Computed values

formula & symmetry & theory & remark & Cs₂TaBr₄I₂–K₂TaBr₄I₂ mixing energy (I4/mmm endmembers as reference) [meV per atom] \\
\hline
CsKTaBr₄I₂ & I-4m2 & DFT-LDA & doubtful: the cell and its end members may not have kept one structure & 4.167 \\